Compound; Space group; Case; Method; Remark; Surface energy per unit area [J/m²]
Mn₂CoZn(110) surface; #99; film thickness 8.0 Å; DFT-PBEsol; doubtful; 2.5
BaY₂NiO₅(100) surface; #71; film thickness 3.7 Å; MACE-MPA-0 (machine-learned potential); not the ground state; 1.0